- LiY2CuSe4 (space group P2/m), (001) surface: r2SCAN ionization potential (IP) 5.5 eV
- triclinic Ga3InSe5 (space group P1, No. 1): r2SCAN ΔEf -0.7 eV per atom